Simulation summary

Task: estimate the optB86b-vdW result for SrScPt2Zn (space group I-4m2) (remark: doubtful: it includes the strain energy of another functional's geometry).
Answer: ΔEf -0.89 eV per atom

Task: estimate the rMS-RPBEl result for the (100) facet of orthorhombic GaIn2As3 (space group Cmc2_1, #36) (4.1 Å film).
Answer: valence band maximum below the vacuum level 5.27 eV

Q: What does PBEsol give for the (100) facet of tetragonal Ni4Pt4Co (space group I4/mmm, #139) (15.8 Å film)?
A: The theoretical Eg is 0.00 eV.

Task: estimate the PBEsol result for the neutral tantalum vacancy (VTa) (site 2 of 2) in monoclinic NbTaP2 (space group C2, #5) (36-atom cell, from the pure elements) (remark: doubtful).
Answer: defect formation energy 4.68 eV